First-principles data

[rev-vdW-DF2] GaNb2PbSb2 in P-4m2, #115 (remark: doubtful: the pseudopotential, basis or grid may have caused an error): lowest optical phonon at the zone centre (negative if imaginary) = -138.4 cm⁻¹
[r2SCAN meta-GGA] NiCoBaAs2 in I-4m2, #119: lowest optical phonon at the zone centre (negative if imaginary) = 93.00 cm⁻¹
[SevenNet-0 (machine-learned potential)] FeZr2Ge in P2_1/m, #11: lowest optical phonon at the zone centre (negative if imaginary) = 88.11 cm⁻¹
[PET-OMat-S (machine-learned potential)] Te in P3121, +1.5% shear strain between [0001] and [1-100]: lowest optical phonon at the zone centre (negative if imaginary) = 74.20 cm⁻¹
[PET-OMat-S (machine-learned potential)] SrPAs in Cmcm, #63: lowest optical phonon at the zone centre (negative if imaginary) = -390.8 cm⁻¹
[SevenNet-l3i5 (machine-learned potential)] CsBaCO3F in P-6m2: lowest optical phonon at the zone centre (negative if imaginary) = 56.61 cm⁻¹
[DFT (PBEsol)] YLaO3 in P-3m1, #164, -1% [0001] uniaxial strain: lowest optical phonon at the zone centre (negative if imaginary) = 74.58 cm⁻¹, mean lattice thermal conductivity at 300 K = 3.333 W/(m K), lattice thermal conductivity across the c axis at 300 K = 3.287 W/(m K), lattice thermal conductivity along the c axis at 300 K = 3.423 W/(m K), mean lattice thermal conductivity at 300 K with a single isotope of each element = 3.333 W/(m K)
[DFT (PBEsol)] SnGe4C in P3m1, #156: lowest optical phonon at the zone centre (negative if imaginary) = 43.46 cm⁻¹
[DFT (PBEsol)] ZrMo5 in P4/mmm: lowest optical phonon at the zone centre (negative if imaginary) = 94.78 cm⁻¹
[r2SCAN meta-GGA] ScCdS2 in R-3m, #166: lowest optical phonon at the zone centre (negative if imaginary) = 62.73 cm⁻¹
[MACE-MPA-0 (machine-learned potential)] GaZn3Ti2 in Pmm2, #25: lowest optical phonon at the zone centre (negative if imaginary) = 91.20 cm⁻¹
[HSE06 hybrid DFT] CuPdLaCa in Amm2, #38: lowest optical phonon at the zone centre (negative if imaginary) = 86.09 cm⁻¹
[DFT (PBEsol)] MgRb2CsBr5 in Immm, #71: lowest optical phonon at the zone centre (negative if imaginary) = 35.70 cm⁻¹, mean electronic relative permittivity = 2.890, long-wavelength refractive index (mean over directions) = 1.700
[r2SCAN meta-GGA] MgZn4Se3Te2 in R3m: lowest optical phonon at the zone centre (negative if imaginary) = 29.43 cm⁻¹, mean lattice thermal conductivity at 300 K = 9.472 W/(m K), lattice thermal conductivity across the c axis at 300 K = 10.86 W/(m K), mean lattice thermal conductivity at 300 K with a single isotope of each element = 9.877 W/(m K)
[PET-MAD-S 1.6+D3(BJ) (machine-learned potential)] ordered AlAs0.2Sb0.8 in Cm, #8: lowest optical phonon at the zone centre (negative if imaginary) = 57.79 cm⁻¹
[HSE06 hybrid DFT] VMgGe in P4/nmm, #129, at 4 GPa: lowest optical phonon at the zone centre (negative if imaginary) = 132.8 cm⁻¹
[PET-OMat-S (machine-learned potential)] In2ZnTi2Zr in I4/mmm, #139: lowest optical phonon at the zone centre (negative if imaginary) = 70.23 cm⁻¹
[PET-OMAD-S (machine-learned potential)] ordered CdS0.75Te0.25 in Cm, #8, -1.5% [100] uniaxial strain: lowest optical phonon at the zone centre (negative if imaginary) = 14.99 cm⁻¹
[HSE06 hybrid DFT] NbTaHf2Ge2 in P-4m2, #115: lowest optical phonon at the zone centre (negative if imaginary) = 94.45 cm⁻¹
[DFT (PBEsol)] chalcopyrite LiInS2 in I-42d: lowest optical phonon at the zone centre (negative if imaginary) = 82.63 cm⁻¹, mean electronic relative permittivity = 5.133, long-wavelength refractive index (mean over directions) = 2.266, birefringence (extraordinary less ordinary index) = 0.069; vs measured: LiInS2 (Pna21): refractive index = 2.1508 (single crystal, at 1400 nm, middle principal value, as-grown)
[DFT (PBEsol)] BaCa2Te3 in P-3m1, #164: lowest optical phonon at the zone centre (negative if imaginary) = 62.78 cm⁻¹, mean lattice thermal conductivity at 300 K = 3.685 W/(m K), lattice thermal conductivity across the c axis at 300 K = 3.595 W/(m K), lattice thermal conductivity along the c axis at 300 K = 3.865 W/(m K), mean lattice thermal conductivity at 300 K with a single isotope of each element = 3.773 W/(m K), mean electronic relative permittivity = 6.799
[PET-MAD-S 1.6 (machine-learned potential)] ZrKF5 in Immm, #71: lowest optical phonon at the zone centre (negative if imaginary) = -33.69 cm⁻¹
[r2SCAN meta-GGA] Si5CGe4 in R3m, #160, -1% [0001] uniaxial strain: lowest optical phonon at the zone centre (negative if imaginary) = 65.57 cm⁻¹
[DFT (PBEsol)] Sc4InAl3N8 in R3m: lowest optical phonon at the zone centre (negative if imaginary) = 75.02 cm⁻¹
[r2SCAN meta-GGA] BiTaGa2O8 in Cmmm, #65: lowest optical phonon at the zone centre (negative if imaginary) = 47.12 cm⁻¹
[HSE06 hybrid DFT] NiV5 in Cmmm, #65: lowest optical phonon at the zone centre (negative if imaginary) = 96.48 cm⁻¹
[HSE06 hybrid DFT] W2ScB4 in Immm, #71: lowest optical phonon at the zone centre (negative if imaginary) = 163.6 cm⁻¹
[r2SCAN meta-GGA] W2BiCuO8 in P1, #1, (001) in-plane biaxial strain of +1%, no out-of-plane cell relaxation: lowest optical phonon at the zone centre (negative if imaginary) = 46.89 cm⁻¹, mean electronic relative permittivity = 5.888, long-wavelength refractive index (mean over directions) = 2.426
[HISS] NbAsS in Immm, #71 (remark: doubtful: it relaxed to a cell whose proportions differ from the given one's by over 8%): lowest optical phonon at the zone centre (negative if imaginary) = 129.9 cm⁻¹
[r2SCAN meta-GGA] Mg2Cd3STe4 in Imm2, #44: lowest optical phonon at the zone centre (negative if imaginary) = 30.50 cm⁻¹, mean lattice thermal conductivity at 300 K = 4.403 W/(m K), mean lattice thermal conductivity at 300 K with a single isotope of each element = 4.488 W/(m K)
[PET-MAD-S 1.6 (machine-learned potential)] SnZnRhIr in F-43m, #216: lowest optical phonon at the zone centre (negative if imaginary) = 133.8 cm⁻¹
[DFT (PBEsol)] NbAlMg2O6 in Fm-3m, #225: lowest optical phonon at the zone centre (negative if imaginary) = -308.8 cm⁻¹, mean electronic relative permittivity = 4.753, long-wavelength refractive index (mean over directions) = 2.180, birefringence (extraordinary less ordinary index) = 0.000